DFT results

WMoTe$_{3}$S, atomically thin sheet | PBE | energy of mixing from WMoTe4 and WMoS4 as such sheets 28.55 meV/atom
WMoTeS$_{3}$, atomically thin sheet | Stillinger-Weber (force field) | energy of mixing from WMoTe4 and WMoS4 as such sheets 77.92 meV/atom
WMoTe$_{2}$S$_{2}$, atomically thin sheet | PBE | energy of mixing from WMoTe4 and WMoS4 as such sheets 11.01 meV/atom